Computed values

Calculations on the dissociation of adsorbed CH2CH into adsorbed CH2C and H on Ru(10-11) with RPBE//rev-vdW-DF2 yield a forward activation barrier from the adsorbed reactant of 0.17 eV.
Calculations on CCCHO(ads) → HCO(ads) + C2(ads) on Mo(111) with r²SCAN+rVV10//rev-vdW-DF2 (remark: the same calculation in rev-vdW-DF2 missed its lab check) yield a forward activation barrier from the adsorbed reactant of 0.35 eV.
With rev-vdW-DF2, we obtain for SiFI2(a) → SiI2(a) + F(a) on the (110) face of CsCl-prototype RuSi terminated by both Ru and Si (remark: this method missed its lab check) a forward activation barrier from the adsorbed reactant of 1.35 eV.
With rev-vdW-DF2, we obtain for the reaction CH3C(CH2)CH2* → tmm* + H* on Mo/N-terminated β-Mo2N(001) (tmm: trimethylenemethane) (remark: this method missed its lab check) a forward activation barrier from the adsorbed reactant of 0.27 eV.
With r²SCAN+rVV10//rev-vdW-DF2, we obtain for the reaction CH3N(CH2)CH3* → N(CH3)2* + CH2* on Al-terminated θ-CuAl2(001) (remark: the same calculation in rev-vdW-DF2 missed its lab check) a forward activation barrier from the adsorbed reactant of 0.97 eV.
Calculations on the reaction SiHN(C(CH3)(NCH(CH3)2))(CH(CH3)2)* → iPr-amd* + SiH* on Ni/Si-terminated NiSi(010) (axes b < a < c) (iPr-amd: N,N'-diisopropylacetamidinate) with r²SCAN+rVV10//rev-vdW-DF2 (remark: the same calculation in rev-vdW-DF2 missed its lab check) yield a forward activation barrier from the adsorbed reactant of 0.23 eV.
With rev-vdW-DF2, we obtain for surface decomposition of Al(C2H5)3I* to Al(C2H5)3* + I* on the Al termination of Al3Ta(110) (remark: this method missed its lab check; only an estimate, as no saddle converged) a forward activation barrier from the adsorbed reactant of 0.32 eV.
With optB88-vdW//rev-vdW-DF2, we obtain for the reaction cyclo[CH(SiI2)CHCHCHCH]* → (Cp)* + SiI2* on Si-terminated MnP-type RhSi(011) (axes b < a < c) (remark: the same calculation in rev-vdW-DF2 missed its lab check) a forward activation barrier from the adsorbed reactant of 1.02 eV.
Calculations on the reaction Ti(C6H6)* → Ti(cyclo[CCHCHCHCHCH])* + H* on N/Ti-terminated TiN(100) with RPBE//rev-vdW-DF2 yield a forward activation barrier from the adsorbed reactant of 1.75 eV.
With r²SCAN+rVV10//rev-vdW-DF2, we obtain for the reaction CH3Br* → CH3* + Br* on Si-terminated C49-TiSi2(021) (axes a < c < b) (remark: the same calculation in rev-vdW-DF2 missed its lab check) a forward activation barrier from the adsorbed reactant of 0.65 eV and a transition-state energy relative to the gas-phase reactant of 0.27 eV.
Calculations on the reaction Sc(cyclo[C(CH2)CHCHCHCH])(MeCp)* → Sc(MeCp)* + cyclo[C(CH2)CHCHCHCH]* on Al/Sc-terminated Al3Sc(111) with r²SCAN+rVV10//rev-vdW-DF2 (remark: the same calculation in rev-vdW-DF2 missed its lab check; DFT didn't follow the whole path) yield a forward activation barrier from the adsorbed reactant of 0.73 eV.
Calculations on the reaction CH3CH(CH2)NC(CH3)NC(CH2)CH2* → CH3C(N)NC(CH2)CH2* + CH3CHCH2* on Cu(111) with rev-vdW-DF2 (remark: this method missed its lab check) yield a forward activation barrier from the adsorbed reactant of 1.29 eV.
Calculations on the reaction MoO(OH)Br2* → MoOBr2* + OH* on Si-terminated hexagonal MoSi2(10-11) with rev-vdW-DF2 (remark: this method missed its lab check) yield a forward activation barrier from the adsorbed reactant of 0.32 eV.
Calculations on surface decomposition of CH3NH* to CH2NH* + H* on the Si termination of CoSi2(111) with r²SCAN+rVV10//rev-vdW-DF2 (remark: the same calculation in rev-vdW-DF2 missed its lab check) yield a forward activation barrier from the adsorbed reactant of 1.54 eV.
Calculations on the surface reaction cyclo[C(CH2CH3)(SiCl2)CHCHCHCH](ads) → EtCp(ads) + SiCl2(ads) on Si-terminated IrSi(011) (b < a < c setting) with optB88-vdW//rev-vdW-DF2 (remark: the same calculation in rev-vdW-DF2 missed its lab check) yield a forward activation barrier from the adsorbed reactant of 1.04 eV.
With RPBE//rev-vdW-DF2, we obtain for Ta(CH3O)(NH)* + CH3OH* formation from Ta(CH3OH)(CH3O)(NH)* on the (10-11) plane of ε-TaN with a terminating N layer a forward activation barrier from the adsorbed reactant of 0.35 eV.
With optB88-vdW//rev-vdW-DF2, we obtain for the reaction AlBrCl3(a) → AlCl3(a) + Br(a) on Al-terminated γ-TiAl(110) (remark: the same calculation in rev-vdW-DF2 missed its lab check) a forward activation barrier from the adsorbed reactant of 0.79 eV.
With rev-vdW-DF2, we obtain for the reaction MoBr* → Mo* + Br* on Si-terminated Mo5Si3(110) (remark: this method missed its lab check; the barrier may be too low, as DFT didn't follow the whole path) a forward activation barrier from the adsorbed reactant of 1.34 eV.
With r²SCAN+rVV10//rev-vdW-DF2, we obtain for the reaction (CH3)2NNH2* → CH3N(CH2)NH2* + H* on Ir(111) precovered with 11.6 F per nm² (1.03 nm² cell) (remark: the same calculation in rev-vdW-DF2 missed its lab check on clean surfaces' barriers) a forward activation barrier from the adsorbed reactant of 0.32 eV and a change in transition-state energy from the clean surface, with both energies relative to the gas of -2.73 eV.
With r²SCAN+rVV10//rev-vdW-DF2, we obtain for the reaction Rh(EtCp)(chd)* → Rh(EtCp)* + chd* on Rh(211) (chd: 1,3-cyclohexadiene) (remark: the same calculation in rev-vdW-DF2 missed its lab check; DFT didn't follow the whole path; the slab's lower magnetic state isn't used) a forward activation barrier from the adsorbed reactant of 0.15 eV and a transition-state energy relative to the gas-phase reactant of -4.09 eV.
With optB88-vdW//rev-vdW-DF2, we obtain for the reaction Ru(dmbd)* → Ru* + dmbd* on Al-terminated RuAl(100) (dmbd: 2,3-dimethylbutadiene) (remark: the same calculation in rev-vdW-DF2 missed its lab check; DFT didn't follow the whole path) a forward activation barrier from the adsorbed reactant of 1.31 eV.
Calculations on the dissociation of adsorbed CH3CH2CH2 into adsorbed CH3CHCH2 and H on W(110) with r²SCAN+rVV10//rev-vdW-DF2 (remark: the same calculation in rev-vdW-DF2 missed its lab check) yield a forward activation barrier from the adsorbed reactant of 0.24 eV.
With RPBE//rev-vdW-DF2, we obtain for the splitting of adsorbed TiBr4 into adsorbed TiBr3 and one bromine adatom on the silicon-terminated (210) face of TiSi (axis lengths b < c < a) a forward activation barrier from the adsorbed reactant of 0.00 eV and a transition-state energy relative to the gas-phase reactant of -0.67 eV.
With optB88-vdW//rev-vdW-DF2, we obtain for the dissociation of adsorbed CH3CH(CH3)NC(CH3)N into adsorbed CH3C(CH3)NC(CH3)N and H on the Al/Ni-terminated NiAl(110) surface (remark: the same calculation in rev-vdW-DF2 missed its lab check) a forward activation barrier from the adsorbed reactant of 1.11 eV.
With RPBE//rev-vdW-DF2, we obtain for SiH3CH3 dissociation into CH3 and SiH3 on the Si-terminated (011) surface of PtSi (lattice axes b < a < c) (remark: the reactant is unbound in this method, so this means little) a forward activation barrier from the adsorbed reactant of 1.54 eV.
Calculations on the dissociation of adsorbed Hf(NH2)I4 into adsorbed Hf(NH)I4 and H on the Hf/N-terminated HfN(100) surface with r²SCAN+rVV10//rev-vdW-DF2 (remark: the same calculation in rev-vdW-DF2 missed its lab check; the program warned about an electronic state) yield a forward activation barrier from the adsorbed reactant of 1.33 eV.
With optB88-vdW//rev-vdW-DF2, we obtain for the reaction Co(CH2CHCH2)(CO)* → Co(CO)* + CH2CHCH2* on Al/Co-terminated CoAl(110) (remark: the same calculation in rev-vdW-DF2 missed its lab check; a structure isn't fully relaxed) a forward activation barrier from the adsorbed reactant of 0.75 eV.
Calculations on the reaction CH3CHC* → CH2CHC* + H* on Si-terminated Mo3Si(110) with r²SCAN+rVV10//rev-vdW-DF2 (remark: the same calculation in rev-vdW-DF2 missed its lab check) yield a forward activation barrier from the adsorbed reactant of 1.14 eV.
With RPBE//rev-vdW-DF2, we obtain for the dissociation of adsorbed AlH3Cl into adsorbed AlH2Cl and H on the Al/Rh-terminated RhAl(110) surface a forward activation barrier from the adsorbed reactant of 0.06 eV.
With RPBE//rev-vdW-DF2, we obtain for the reaction cyclo[CH2CH2CHCHCH]* → CpH* + H* on Si-terminated NbSi2(10-12) (remark: the surface itself rearranges; the barrier may be far too high, as the path may not begin at the reactant's lowest pose) a forward activation barrier from the adsorbed reactant of 1.51 eV.
With rev-vdW-DF2, we obtain for the reaction SiCl4* → SiCl3* + Cl* on Co/Si-terminated CoSi(100) (remark: this method missed its lab check) a forward activation barrier from the adsorbed reactant of 0.52 eV and a transition-state energy relative to the gas-phase reactant of -0.11 eV.
Calculations on Al(CH3)2* → Al(CH3)* + CH3* on Al/Ir-terminated IrAl(110) with optB88-vdW//rev-vdW-DF2 (remark: the same calculation in rev-vdW-DF2 missed its lab check) yield a forward activation barrier from the adsorbed reactant of 0.28 eV.